## thermal ALD of Mo on Mo(110) using CpMo(CO)3H followed by O2 and then H2, doses: 10 Pa for 2 s then 100 Pa for 10 s then 100 Pa for 10 s, with 5 s purges
a mean-field microkinetic model on RPBE//rev-vdW-DF2 (worse than guessing on published processes) results
remark: this model missed its lab check; the model has no sink for the precursor's carbon, so any that stays limits growth; saturation is unsure, as dense layers rebuild the surface; self-limited growth, with solid Mo4O11 favoured; growth that counts as self-limited may still rise with the dose
net GPC (Mo, 300 °C): 6.3 atoms/nm²

## cubic Ge in #227, pure-edge Lomer dislocation with b = a/2⟨110⟩, Burgers vector 1/2⟨110⟩, line along ⟨110⟩, glide plane (001), core structure: 5/7 ring, dipole array with cores 20 Å apart
dielectric-dependent r2SCAN hybrid on r2SCAN geometries results
remark: the same calculation in HSE06 missed its lab check; the cell has little or no gap, so it may not be converged; an electronic state is unsure; the crystal between the cell's cores is strongly sheared
topmost filled level measured from the top of the bulk valence band, at a bulk gap of 0.59 eV: 0.03 eV
lowest empty electronic level referenced to the bulk Ev (Eg,bulk = 0.59 eV): 0.17 eV

## a-SiO2 slab with 4.1 surface OH per nm², reaction O-H* + Ru(C6H6)(chd) → O-Ru(C6H6)(chd·H)* (Ru(C6H6)(chd) = (benzene)(1,3-cyclohexadiene)ruthenium) at a full inhibitor layer of (dimethylamino)trimethylsilane (bound by SiMe3(NMe2) + H* → SiC3H9* + C2H7N; 2.8 per nm²), less one molecule per cell,, lateral cell area: 1.45 nm²
HSE06-D3(BJ)//r2SCAN+rVV10 results
remark: not checked against measurements; one patch of a glass that a learned potential made; the slab has a lower form
ΔEr for forming the adsorbed products from the non-interacting reactants: 0.10 eV

## amorphous In-Ga-Zn-O (In:Ga:Zn = 2:3:1), Ga atom (bonded to 5 O; 4.00 Å from the defect) at an O vacancy (charge +2; the missing O was bonded to 1 In and 2 Ga; nearest metals Ga at 2.2 Å, In at 2.3 Å, Ga at 2.4 Å, Ga at 3.4 Å and Zn at 3.5 Å)
LAK on r2SCAN geometries results
remark: such values missed their lab check; a learned potential made the glass
⁷¹Ga QCC (C_Q): 24.7 MHz